Calculated properties

crystal	case	theory	remark	isotropic ²⁹Si hyperfine coupling a [MHz]	axial ²⁹Si hyperfine coupling b (A∥ = a + 2b) [MHz]
Si	Al–C defect pair (Al_{Si}–Cᵢ), charge 0, spin 1/2, about C2v symmetry, nucleus: Si with 1 C at 1.82 Å and 3 Si at 2.33 to 2.46 Å, 1.82 Å from the atom with the most spin, mean of 2 alike	r²SCAN on HSE06 geometries	the isotropic part lacks core polarization	31.3	-0.68